Calculated properties

Compound	Symmetry	System	Functional	Remark	Result
(001)-oriented Mg₆Pt₅Ag surface	P2/m	film thickness 6.8 Å	BLYP	doubtful	mean density of states in a window of roughly ±0.2 eV centred on E_F 0.291 states/eV per atom
(110)-oriented Ir₄Co surface	I4/m	film thickness 8.4 Å	PBEsol	-	mean density of states in a window of roughly ±0.2 eV centred on E_F 1.341 states/eV per atom; spin polarisation in the vicinity of the Fermi level -21.33 %; maximum atom-resolved spin moment 1.304 μ_B
V6Ga2C	I4/mmm	-	r²SCAN+SOC	-	mean density of states in a window of roughly ±0.2 eV centred on E_F 0.789 states/eV per atom
LaCu2InGe	P4/nmm	(100) surface, 8.5 Å film	GAM	-	mean density of states in a window of roughly ±0.2 eV centred on E_F 0.741 states/eV per atom